First-principles data

C + Pt system (two neutral atoms in free space), lowest-energy state found, μ > 0 for Pt(δ+) polarity; scalar-relativistic r2SCAN; μ at 0.2 Å separation: -0.62 D; μ at 0.25 Å separation: -1.01 D; μ at 0.3 Å separation: -1.40 D; μ at 0.35 Å separation: -1.15 D; μ at 0.4 Å separation: -0.78 D; μ at 0.45 Å separation: -0.60 D
gaseous Se(NHMe)2; PBE0-D3(BJ); μ: 2.47 D; energy of the highest-lying occupied molecular orbital: -6.31 eV; calculated ΔE_HOMO-LUMO: 5.95 eV; ZPE: 287.1 kJ mol⁻¹; S°_298: 355 J/(mol K); harmonic vibrational frequency of the most intense IR band: 535 cm⁻¹
gaseous InMe2(OtBu); PBE0-D3(BJ); μ: 1.99 D; energy of the highest-lying occupied molecular orbital: -6.96 eV; calculated ΔE_HOMO-LUMO: 6.18 eV; ZPE: 514.4 kJ mol⁻¹; S°_298: 480 J/(mol K); harmonic vibrational frequency of the most intense IR band: 1231 cm⁻¹
gaseous [Ga(NHMe)3]2; PBE0-D3(BJ); μ: 0.70 D; energy of the highest-lying occupied molecular orbital: -5.76 eV; calculated ΔE_HOMO-LUMO: 5.39 eV; ZPE: 858.8 kJ mol⁻¹; S°_298: 677 J/(mol K); harmonic vibrational frequency of the most intense IR band: 3034 cm⁻¹
Ne + Sc system (two neutral atoms in free space), lowest-energy state found, μ > 0 for Sc(δ+) polarity; scalar-relativistic r2SCAN; μ at 0.125 Å separation: -1.77 D; μ at 0.15 Å separation: -2.23 D; μ at 0.2 Å separation: -2.64 D; μ at 0.25 Å separation: 2.99 D; μ at 0.3 Å separation: 1.72 D; μ at 0.35 Å separation: 1.03 D
gaseous GaMe2(NEtMe); PBE0-D3(BJ); μ: 0.09 D; energy of the highest-lying occupied molecular orbital: -5.98 eV; calculated ΔE_HOMO-LUMO: 5.65 eV; ZPE: 477.7 kJ mol⁻¹; S°_298: 449 J/(mol K); harmonic vibrational frequency of the most intense IR band: 2974 cm⁻¹
gaseous AlH3; ωB97X-D3(BJ); μ: 0.00 D
gaseous Si(NH2)3(OCH(CH3)2); ωB97X-D3(BJ); μ: 1.08 D
Ta + Au system (two neutral atoms in free space), lowest-energy state found, μ > 0 for Au(δ+) polarity; scalar-relativistic r2SCAN; μ at 1 Å separation: -1.36 D; μ at 1.1 Å separation: -1.72 D; μ at 1.2 Å separation: -2.17 D; μ at 1.3 Å separation: -1.20 D; μ at 1.4 Å separation: -1.66 D; μ at 1.5 Å separation: -2.11 D
gaseous Mo(OSiF(OSiH3)2)(OH)F4; ωB97X-D3(BJ); μ: 3.80 D
Zn + Te system (two neutral atoms in free space), lowest-energy state found, μ > 0 for Te(δ+) polarity; scalar-relativistic r2SCAN; μ at 0.7 Å separation: 2.48 D; μ at 0.8 Å separation: -0.63 D; μ at 0.9 Å separation: 0.39 D; μ at 1 Å separation: 0.41 D; μ at 1.1 Å separation: -0.01 D; μ at 1.2 Å separation: -0.55 D
gaseous GaMe; PBE0-D3(BJ); μ: 0.37 D; energy of the highest-lying occupied molecular orbital: -5.67 eV; calculated ΔE_HOMO-LUMO: 4.37 eV; ZPE: 87.7 kJ mol⁻¹; S°_298: 251 J/(mol K); harmonic vibrational frequency of the most intense IR band: 486 cm⁻¹
K + Zn system (two neutral atoms in free space), lowest-energy state found, μ > 0 for Zn(δ+) polarity; scalar-relativistic r2SCAN; μ at 1.8 Å separation: -6.96 D; μ at 2 Å separation: -6.92 D; μ at 2.2 Å separation: -6.92 D; μ at 2.4 Å separation: 0.78 D; μ at 2.6 Å separation: 0.20 D; μ at 2.8 Å separation: -0.33 D
gaseous CoI3, name: cobalt triiodide; ωB97M-V without VV10//ωB97X-D3(BJ); dipole moment μ: 0.01 D
Mn + Sr system (two neutral atoms in free space), lowest-energy state found, μ > 0 for Sr(δ+) polarity; scalar-relativistic r2SCAN; μ at 1.2 Å separation: -0.22 D; μ at 1.3 Å separation: 0.10 D; μ at 1.4 Å separation: 0.57 D; μ at 1.5 Å separation: 1.17 D; μ at 1.6 Å separation: 4.60 D; μ at 1.8 Å separation: 4.81 D
gaseous Sb(NH2)3, name: triamidoantimony; ωB97M-V without VV10//ωB97X-D3(BJ); dipole moment μ: 0.87 D
gaseous RuHCp; ωB97X-D3(BJ); μ: 2.26 D
gaseous SnMe3F; PBE0-D3(BJ); μ: 3.24 D; energy of the highest-lying occupied molecular orbital: -8.10 eV; calculated ΔE_HOMO-LUMO: 7.56 eV; ZPE: 287.9 kJ mol⁻¹; S°_298: 397 J/(mol K); harmonic vibrational frequency of the most intense IR band: 787 cm⁻¹
K + Sc system (two neutral atoms in free space), lowest-energy state found, μ > 0 for Sc(δ+) polarity; scalar-relativistic r2SCAN; μ at 0.5 Å separation: 0.96 D; μ at 0.6 Å separation: 0.05 D; μ at 0.7 Å separation: 0.34 D; μ at 0.8 Å separation: 0.63 D; μ at 0.9 Å separation: 0.71 D; μ at 1 Å separation: 0.48 D
gaseous RuCl(NH2), name: amidochlororuthenium; ωB97M-V without VV10//ωB97X-D3(BJ); dipole moment μ: 3.60 D
Cl + V system (two neutral atoms in free space), lowest-energy state found, μ > 0 for V(δ+) polarity; scalar-relativistic r2SCAN; μ at 1.1 Å separation: 0.73 D; μ at 1.2 Å separation: 0.52 D; μ at 1.3 Å separation: 0.94 D; μ at 1.4 Å separation: 1.08 D; μ at 1.5 Å separation: 1.29 D; μ at 1.6 Å separation: 1.48 D
an isolated pair of neutral N and Te atoms, lowest electronic state found, positive if the Te end is positive; scalar-relativistic r2SCAN; μ at 1 Å separation: -1.17 D; μ at 1.1 Å separation: 0.88 D; μ at 1.2 Å separation: 1.63 D; μ at 1.3 Å separation: 2.12 D; μ at 1.4 Å separation: 2.44 D; μ at 1.5 Å separation: 2.63 D
an isolated pair of neutral Fe and Ir atoms, lowest electronic state found, positive if the Ir end is positive; scalar-relativistic r2SCAN; μ at 0.3 Å separation: -1.26 D; μ at 0.35 Å separation: -1.30 D; μ at 0.4 Å separation: 0.77 D; μ at 0.45 Å separation: 1.43 D; μ at 0.5 Å separation: 2.42 D; μ at 0.6 Å separation: 2.22 D
Ge + Pt system (two neutral atoms in free space), lowest-energy state found, μ > 0 for Pt(δ+) polarity; scalar-relativistic r2SCAN; μ at 0.8 Å separation: -2.14 D; μ at 0.9 Å separation: -1.36 D; μ at 1 Å separation: -0.51 D; μ at 1.1 Å separation: -1.62 D; μ at 1.2 Å separation: -1.83 D; μ at 1.3 Å separation: -1.27 D
gaseous Bi(NEt2)3; PBE0-D3(BJ); μ: 1.12 D; energy of the highest-lying occupied molecular orbital: -5.49 eV; calculated ΔE_HOMO-LUMO: 5.11 eV; ZPE: 1090.3 kJ mol⁻¹; S°_298: 671 J/(mol K); harmonic vibrational frequency of the most intense IR band: 3122 cm⁻¹
gaseous Hf(NH3), name: amminehafnium; ωB97M-V without VV10//ωB97X-D3(BJ); dipole moment μ: 4.56 D
In + Tl system (two neutral atoms in free space), lowest-energy state found, μ > 0 for Tl(δ+) polarity; scalar-relativistic r2SCAN; μ at 0.9 Å separation: -0.25 D; μ at 1 Å separation: 0.42 D; μ at 1.1 Å separation: 0.62 D; μ at 1.2 Å separation: -0.22 D; μ at 1.3 Å separation: -0.02 D; μ at 1.4 Å separation: 0.16 D
gaseous GeH3(vinyl), name: vinylgermane; ωB97M-V without VV10//ωB97X-D3(BJ); dipole moment μ: 0.57 D
gaseous GeClBr3, name: tribromochlorogermane; ωB97M-V without VV10//ωB97X-D3(BJ); dipole moment μ: 0.33 D
gaseous Ni(PF3)3; PBE0-D3(BJ); μ: 0.10 D; energy of the highest-lying occupied molecular orbital: -7.69 eV; calculated ΔE_HOMO-LUMO: 4.84 eV; ZPE: 82.3 kJ mol⁻¹; S°_298: 566 J/(mol K); harmonic vibrational frequency of the most intense IR band: 888 cm⁻¹
an isolated pair of neutral Fe and Mo atoms, lowest electronic state found, positive if the Mo end is positive; scalar-relativistic r2SCAN; μ at 2 Å separation: 1.08 D
gaseous GeMe3(nPr); PBE0-D3(BJ); μ: 0.04 D; energy of the highest-lying occupied molecular orbital: -7.57 eV; calculated ΔE_HOMO-LUMO: 7.31 eV; ZPE: 534.3 kJ mol⁻¹; S°_298: 451 J/(mol K); harmonic vibrational frequency of the most intense IR band: 837 cm⁻¹